At the r2SCAN level, a Hf₇RuO₁₆(010) slab [P1] (remark: may be polar) shows a surface formation energy of 1.47 J/m2.

At the r2SCAN level, the (023) surface of Mo9Zn7Al20 [C2/m] shows a WF of 4.43 eV.

According to r2SCAN, Li₂CoN [P2₁/c] has a V/N of 10.8 Å3/atom.

At the r2SCAN level, CuP₁₅ [P1̄] (no spin) shows a formation enthalpy of -0.05 eV/atom.

At the r²SCAN+rVV10 level, Cs₂Co₃Ga₁₃ [Pmma] shows a V/N of 19.2 Å3/atom.

According to r2SCAN, the (110) surface of CoSn2 [I4/mcm] has an adsorption energy of COOH calculated with the r²SCAN functional of -0.57 eV, an adsorption energy of HCOO calculated with the r²SCAN functional of -1.34 eV and a COOH adsorption energy minus HCOO adsorption energy with the r2SCAN meta-GGA functional of 0.78 eV.

According to a learned potential, on slabs that it relaxed and DFT didn't, bismuth indate (BiInO₃) [Pnma] has an average surface energy of the equilibrium crystal shape from slabs relaxed with a machine-learned potential rather than DFT of 0.78 J/m2, a surface area share of the dominant form in the equilibrium morphology (slabs relaxed by ML potential, not DFT) of 38 %, an equilibrium crystal shape (ECS) flatness (slabs relaxed by ML potential, not DFT) of 1.67, an equilibrium crystal shape (ECS) elongation from MLFF-relaxed slabs without DFT relaxation of 1 and an ECS sphericity from MLFF-relaxed slabs without DFT relaxation of 0.87.

According to r2SCAN, the (011) surface of Sc3Ti2Ge3 [Pnma] has a surface formation energy of 1.26 J/m2.

At the r2SCAN level, the (10-12) surface of Ca3SbN [P63/mmc] (remark: may be polar) shows a surface formation energy of 1.14 J/m2.

At the r2SCAN level, Er₅Ni₂Ru₄Sn₄Si₄Te₂ [I4/mmm] shows a V/N of 19.9 Å3/atom.

According to the study of doping limits (r²SCAN+rVV10, against HSE06's band edges), W3Te2Se4 [Cmcm] has an n-type doping limit below the CBM of -1.10 eV.

According to an optimally tuned hybrid, tetragonal terbium pyrogermanate (remark: 4f levels left out) has a calculated E_gap of 6.87 eV.

At the r²SCAN+rVV10 level, OsC2O2I2 [Pbca] shows a V/N of 23.8 Å3/atom.

According to r²SCAN+rVV10, Tb₁₄As₄Se₁₅ [P1] has a calculated density of 6.69 g/cm3.

At the r2SCAN level, a neutral O vacancy defect in La₂TiVO₆ [P2₁/c] (O-rich) shows a defect formation energy of 6.22 eV.

At the r2SCAN level, a neutral O vacancy in Ba2V2O7 [P-1] (O-rich) shows a defect formation energy of 4.87 eV.